DFT results

| Formula | Symmetry | Functional | Result |
|---|---|---|---|
| Pd7P2Te | I4/mmm | r²SCAN | abs. cross section per particle volume (small sphere in water, 400–700 nm) 19 μm²/μm³; abs. cross section per particle volume (small sphere in water, 700–1350 nm) 6.3 μm²/μm³ |
| Cu2AlSeS2 | Cc, monoclinic | r²SCAN | copper 3d density of states at the Fermi energy per eV per copper atom 0.68; aluminum 3p density of states at the Fermi energy per eV per aluminum atom 0.046; selenium 4p density of states at the Fermi energy per eV per selenium atom 0.81; sulfur 3p density of states at the Fermi energy per eV per sulfur atom 0.43 |
| Ag6InGa5 | C2/m, monoclinic | r²SCAN | density of electronic states at ε_F 0.31 per eV per atom |
| LaTaRh2Sb2 | Pmn2_1, orthorhombic | r²SCAN | formation energy -0.85 eV/atom |